First-principles data

compound; space group; theory; ΔHf [eV per atom]
LiBi₂Cl₇; P1̄, No. 2; r2SCAN+rVV10; -1.4